Computed values

crystal & case & functional & remark & d(Ru–C) at the transition state for the bond being cleaved [Å] & imaginary frequency of the transition state (magnitude, rigid slab) [cm⁻¹] & net charge on the adsorbate at the saddle point (Bader partitioning) [e] & ZPE correction to E$_a$,fwd [eV] \\
\hline
reaction Ru(dmpd)2* → Ru(dmpd)* + dmpd* on Ru(0001) precovered with 5.0 H per nm² & 1.59 nm² cell, dmpd: 2,4-dimethylpentadienyl & rev-vdW-DF2 & the barrier may be far too high, as the path may not begin at the reactant's lowest pose; the search may have missed a lower arrangement of the layer; DFT didn't follow the whole path; the saddle is mainly another motion than the bond's breaking & 2.33 & 68 & -0.04 & -0.05 \\